[HISS] interstitial H near the interface of amorphous Al2O3 on amorphous SiO2, 2.5 Å into the amorphous Al2O3 from interface 2, bonded to 1 O at charge +1, bonded to 2 Al at charge -1 (remark: one site in one model; shallow levels aren't counted; its depth differs with its charge): lowest-formation-energy charge state with the Fermi level at the valence band edge of amorphous Al₂O₃ = 1 e, stable defect charge for the Fermi level at the bottom of the conduction band of amorphous Al₂O₃ = -1 e